Simulation summary

## polar orthorhombic (Pca21) ZrO2 with La on 3.12% of the cation sites, Sc on 3.12% of the cation sites and compensating vacancies on 1.56% of the O sites, stress-free, one quasi-random Zr30LaScO63 cell
r²SCAN+rVV10 results
remark: not checked against measurements
VRH bulk modulus: 200 GPa
polycrystalline shear modulus in the Hill approximation: 102 GPa

## near-interface O vacancy in HfO2/SiO2/strained Si0.75Ge0.25(001) (in-plane lattice constant of Si), on the amorphous SiO2 side, 1.3 Å from interface 1 between SiO2 and the top (001) face of Si0.75Ge0.25
hybrid DFT (HSE06) results
remark: one site in one model; one charge is only metastable; this method missed its lab check
+2/0 trap level above the Si0.75Ge0.25 valence band edge: -0.52 eV
+1/0 trap level above the Si0.75Ge0.25 valence band edge: -1.20 eV

## wurtzite CdSe in P63mc, interstitial Pd atom
r²SCAN+rVV10 with HSE06 band edges results
remark: a lower state may be missing; such peaks were too low in GaN
photoluminescence peak energy for radiative recombination of a conduction-band electron with the defect in charge state +1: 0.76 eV

## amorphous GeS2, reaction Ge-S + H2 → Ge-H + H-S of one molecule with one Ge-S bond, at one 2.26 Å bond picked as typical, with the attacked Ge bonded to 4 S, and the leaving S to 2 Ge at an angle of 82° to the bond
PBE0-D3(BJ) on r²SCAN+rVV10 geometries results
remark: barely checked against measurements; a learned potential made the glass; probably about 0.2 eV too low, to judge by coupled cluster on molecules
energy of the transition state with respect to the separated reactants (free molecule and glass): 2.07 eV
E_act with respect to the molecule's most favorable state next to the bond: 1.87 eV